{"formula": "rhombohedral Co11Mn4Ge5", "sg": "R-3m", "xc": "r2SCAN with spin–orbit coupling", "magnetocrystalline anisotropy energy per unit volume [MJ/m³]": -0.19, "magnetic anisotropy energy (MAE) [meV per magnetic atom]": -0.018}
{"formula": "Ti3Fe4Si4", "sg": "Immm", "xc": "r2SCAN with spin–orbit coupling", "magnetocrystalline anisotropy energy per unit volume [MJ/m³]": 0.11, "magnetic anisotropy energy (MAE) [meV per magnetic atom]": 0.025}
{"formula": "orthorhombic Co5Fe2Si", "sg": "Pbam", "xc": "r2SCAN with spin–orbit coupling", "magnetocrystalline anisotropy energy per unit volume [MJ/m³]": 0.18, "magnetic anisotropy energy (MAE) [meV per magnetic atom]": 0.014, "anisotropy field [T]": 0.26, "dimensionless magnetic hardness (κ)": 0.27, "theoretical maximum energy product [kJ/m³]": 306}
{"formula": "rhombohedral Ni9MnVNb", "sg": "R3m", "xc": "r2SCAN with spin–orbit coupling", "magnetocrystalline anisotropy energy per unit volume [MJ/m³]": -0.16, "magnetic anisotropy energy (MAE) [meV per magnetic atom]": -0.13}